[r2SCAN+D3(BJ)] CdSb2S4 in No. 12: mean separation ⟨d⟩ between cadmium and its 2 closest neighbors = 2.637 angstrom
[hybrid DFT (HSE06)] ZnCdOS in Cc: mean separation ⟨d⟩ between cadmium and its 2 closest neighbors = 2.222 angstrom, mean separation ⟨d⟩ between zinc and its 2 closest neighbors = 1.989 angstrom